Calculations on BaZnCu2 (C2/m) with HSE yield a calculated Eg of 0.00 eV.